| Formula | Symmetry | Case | Method | Volume [Å^3/atom] |
|---|---|---|---|---|
| NaSrTa2O6 | Cmmm | -2% biaxial strain in the (001) plane | PBEsol | 12.2 |
| CoNi2Si6 | I4/mmm | - | PBE | 13.1 |
| CoCu | P3m1 | - | MEAM (force field) | 11.5 |
| Y2SSe2 | P-6m2 | - | MACE-MPA-0 (machine-learned potential) | 30.4 |